According to PBEsol, the (100) surface of AgSn5 (Cmmm) (7.5 Å film) has a theoretical band gap Eg of 0.00 eV.

According to HSE06, a (10-10)-oriented film of Mn1 Ni5 (about 7 Å thick ({11-20} on the underlying hexagonal axes), with Pt for the outermost Ni) has a theoretical band gap Eg of 0.00 eV.

According to HSE06, a Ba1 I1 Sb1 Sr1(11-20) slab (R3m) (4.9 Å film) has a theoretical band gap Eg of 1.83 eV.

According to GW (G0W0@PBEsol), N2 O1 Ti2 (Cmc2_1) has a theoretical band gap Eg of 3.52 eV.

According to HSEsol, the (110) surface of Y3Au2Zn (P4/mmm) (7.5 Å film) has a theoretical band gap Eg of 0.00 eV.

According to HSEsol, YScRh2Te2 (P-4m2) has a theoretical band gap Eg of 0.97 eV.

At the HSE06 level, a Mg1 Ru5 Y6(001) slab (Immm) (21.6 Å film) shows a theoretical band gap Eg of 0.00 eV.

At the HSE06 level, Al5 As3 Sb2 (R3m) shows a theoretical band gap Eg of 1.33 eV.

At the HISS level, the (110) surface of ScRuNiZn (F-43m) (6.4 Å film) shows a theoretical band gap Eg of 0.00 eV.

At the HSEsol level, a (10-10)-oriented film of Mg1 Sr5 (about 12 Å thick ({11-20} on the underlying hexagonal axes), with Ba for the outermost Sr) shows a theoretical band gap Eg of 0.00 eV.

According to HSE06, a Nb3 Ti4(110) slab (I4/mmm) (6.9 Å film) has a theoretical band gap Eg of 0.00 eV.

At the PBEsol+DMFT level, a F6 Hf1 Mn1(10-10) slab (R-3) (8.3 Å film) shows a theoretical band gap Eg of 5.12 eV.

At the HSE06 level, an Au1 Cu2 Sn3(11-20) slab (R-3) (10.9 Å film) shows a theoretical band gap Eg of 0.00 eV.

According to BEEF-vdW, a Ba1 Pb4 Se5(010) slab (Immm) (12.4 Å film) has a theoretical band gap Eg of 1.28 eV.

According to vdW-DF3-opt2, a Ca1 Ge1 Pt2 Si1(100) slab (P4/nmm) (10.6 Å film) has a theoretical band gap Eg of 0.00 eV.

At the HSE06 level, C3 O1 Zr4 (Cmmm) shows a theoretical band gap Eg of 0.00 eV.

At the HSEsol level, NbNi2 (Cmcm) shows a theoretical band gap Eg of 0.00 eV.

Measurements on CdAs2 (I4122) find a band gap of 1.0 eV (298 K). According to r2SCAN, CdAs2 (Pna21) has a theoretical band gap Eg of 1.21 eV.

At the HSE06 level, the (100) surface of Hg2SiS4 (I-42m) (8.7 Å film) shows a theoretical band gap Eg of 2.86 eV.

According to vdW-DF-cx, Au1 In6 Ni2 Pd1 (Pm) has a theoretical band gap Eg of 0.00 eV.

According to HSE06, a Cd5 S2 Se1 Te2(010) slab (Cm) (6.5 Å film) has a theoretical band gap Eg of 2.34 eV.

At the DD-r2SCANH level, Be4 O7 Se1 (R3) shows a theoretical band gap Eg of 5.51 eV.

Experimentally, bulk Al2O3 (θ, C2/m) has a band gap of 7.4 eV. At the HSE06@PBE level, a theta-alumina(001) slab (10.9 Å film) shows a theoretical band gap Eg of 4.70 eV.

At the HSE12 level, a ullmannite-type IrBiTe(001) slab (13.0 Å film) shows a theoretical band gap Eg of 0.78 eV.

At the mTASK level, an As2 Ba1 Fe1 Rh1(100) slab (I-4m2) (4.0 Å film) shows a theoretical band gap Eg of 0.00 eV.

According to HSE06, a (100)-oriented film of Ni5 Pt4 (about 8 Å thick ({110} on the underlying cubic axes), with Co for the outermost Ni) has a theoretical band gap Eg of 0.00 eV.

According to HSE12s, the (001) surface of magnesium tetraboride (MgB4) (Pnma) (3.7 Å film) has a theoretical band gap Eg of 0.00 eV.

According to HSE06, a C1 Hf2 Si1(11-20) slab (P6_3/mmc) (6.5 Å film) has a theoretical band gap Eg of 0.00 eV.

According to r2SCAN, a Hf1 Pd6 Zn5(010) slab (Cmmm) (6.0 Å film) has a theoretical band gap Eg of 0.00 eV.

At the PBEsol level, Fe1 Pd1 Te4 (P2/m) shows a theoretical band gap Eg of 0.00 eV.

At the HSE06 level, the (110) surface of CaBiO2Cl (P21/m) (10.2 Å film) shows a theoretical band gap Eg of 4.28 eV.

According to HSE06, an Al6 Cu1 Ni2 Rh3(001) slab (C2/m) (18.7 Å film) has a theoretical band gap Eg of 0.00 eV.